Compound	System	Theory	Remark	Result
Si(110), with one H on each top Si atom	etch step (*Si)(*SiH)Si(OH)2 + HF(g) → (*SiH)SiF(OH)2 + *SiH (HF breaking the Si-Si back bond; once the site has reacted with 1 H2O), 1.25 nm² cell	transition-state theory on HSE06-D3(BJ)//r2SCAN+rVV10 with a ωB97M-V cluster correction	r2SCAN+rVV10 missed its lab check on barriers	log10 of the rate of crossing the barrier in s⁻¹ (from the gas at 1 Torr, per free site, 25 °C) -16.0; log10 of the rate of crossing the barrier in s⁻¹ (from the gas at 1 Torr, per free site, 250 °C) -7.8; log10 of the rate of crossing the barrier in s⁻¹ (from the gas at 1 Torr, per free site, 600 °C) -3.3; log10 of the rate constant of crossing the barrier in s⁻¹ (from the adsorbed state, 25 °C) -13.5; log10 of the rate constant of crossing the barrier in s⁻¹ (from the adsorbed state, 250 °C) -2.1; log10 of the rate constant of crossing the barrier in s⁻¹ (from the adsorbed state, 600 °C) 4.0
bare siloxane-terminated α-quartz SiO$_2$(0001)	reaction NH3 → NH2* + H* (dissociative adsorption), 1.44 nm² cell	transition-state theory on HSE06-D3(BJ)//r2SCAN+rVV10 with a ωB97M-V cluster correction	r2SCAN+rVV10 missed its lab check on barriers; another bond may react more easily; may be largely strain; the saddle may be that of another motion	log10 of the rate of crossing the barrier in s⁻¹ (from the gas at 1 Torr, per free site, 100 °C) -26.5; log10 of the rate of crossing the barrier in s⁻¹ (from the gas at 1 Torr, per free site, 200 °C) -20.4; log10 of the rate of crossing the barrier in s⁻¹ (from the gas at 1 Torr, per free site, 300 °C) -16.5; log10 of the rate of crossing the barrier in s⁻¹ (from the gas at 1 Torr, per free site, 400 °C) -13.6
Ge(110) with a monolayer of H (one on each outermost Ge atom)	etch step (*Ge)(*GeH)2Ge(NH2) + HF(g) → (*Ge)(*GeH)GeF(NH2) + *GeH2 (HF breaking the Ge-Ge chain bond), 1.36 nm² cell	transition-state theory on r2SCAN+rVV10	this method missed its lab check on barriers	log10 of the rate of crossing the barrier in s⁻¹ (from the gas at 1 Torr, per free site, 25 °C) -24.1; log10 of the rate of crossing the barrier in s⁻¹ (from the gas at 1 Torr, per free site, 250 °C) -12.7; log10 of the rate of crossing the barrier in s⁻¹ (from the gas at 1 Torr, per free site, 600 °C) -6.5; log10 of the rate constant of crossing the barrier in s⁻¹ (from the adsorbed state, 25 °C) -23.7; log10 of the rate constant of crossing the barrier in s⁻¹ (from the adsorbed state, 250 °C) -8.1; log10 of the rate constant of crossing the barrier in s⁻¹ (from the adsorbed state, 600 °C) 0.3